Simulation summary

1. bismuth oxysulfide(101) surface [I4/mmm], 10.9 Å thin film: HSE06+D3(BJ) calculated band gap 2.45 eV
2. BC8 carbon(001) surface, H-passivated thin film, t = 6.7 Å: rSCAN ionization potential 3.73 eV